| formula | symmetry | case | theory | remark | result |
|---|---|---|---|---|---|
| α-AgGaO2 | - | C_{O} | r²SCAN with HSE06 band edges | further charges may be stable | (0/−1) acceptor level above the valence band 1.65 eV; (0/−1) acceptor level below the conduction band 0.37 eV |
| α-Bi2O3 | P2_1/c | V_{O}, Wyckoff 4e, x = 0.28, y = 0.2, z = 0.21 | r²SCAN with HSE06 band edges | further charges may be stable | zero-phonon line for hole capture in charge state 0 2.07 eV; lattice reorganization energy λ (h⁺ capture, initial q = 0) 0.75 eV; average vibrational quantum for hole capture by a center of charge 0 30 meV; lower-bound estimate of the Huang–Rhys parameter S for hole trapping in charge state 0 24.8; classical hole capture barrier (q = 0) 0.58 eV; luminescence peak if a centre of charge 0 captures a hole radiatively 1.32 eV |
| VCoGe (210) | Pnma | top layer Ge, then V | r²SCAN | - | Ge surface-atom displacement along the outward normal, referenced to the slab center 0.12 Å |
| HgCd2SeS2 (110) | Cmc2_1 | top layer HgCdSeS, then Cd2S2 | r²SCAN+rVV10 | - | Hg surface-atom displacement along the outward normal, referenced to the slab center -0.37 Å; Se surface-atom displacement along the outward normal, referenced to the slab center 0.20 Å; S surface-atom displacement along the outward normal, referenced to the slab center 0.09 Å; Cd surface-atom displacement along the outward normal, referenced to the slab center -0.57 Å |
| YScO3 (10-10) | P6_3/mmc | top layer ScO2, then Y2O2 | r²SCAN | - | Sc surface-atom displacement along the outward normal, referenced to the slab center -0.22 Å; O surface-atom displacement along the outward normal, referenced to the slab center -0.01 Å |
| Rb2BaCr2O8 | R-3m | neutral O vacancy, site 6c at 0 0 0.33, O-rich | r²SCAN | - | E_f 3.86 eV |
| alpha-Al2O3 | R-3c | Na on Al's site | r²SCAN with HSE06 band edges | further charges may be stable | (−1/−2) double acceptor level above the valence band 2.52 eV; (−1/−2) double acceptor level below the conduction band 5.57 eV |
| Mg2PtSi (10-11) | P6_3/mmc | top layer Mg, then MgSi | r²SCAN | - | E_vac − E_F 3.37 eV |
| KBaPO4 (101) | Pnma | top layer 2 O, then K, from the bulk band edges | HSE | - | valence band maximum below the vacuum level 6.68 eV |
| K2CdCr2O8·2H2O (110) | P-1 | top layer O, then O and H | r²SCAN | - | tensile surface stress τ averaged over in-plane directions 0.4 N/m |
| KMo2O2(PO4)(P2O7) | C2/c | (11-1) slab, top layer a half-occupied layer of K, then O, from the bulk band edges | r²SCAN+U | - | valence band maximum below the vacuum level 5.74 eV |
| BaPd2P4 (110) | I4/mmm | top layer a half-occupied layer of Ba, then 2 P | r²SCAN | - | Ba surface-atom displacement along the outward normal, referenced to the slab center -0.54 Å |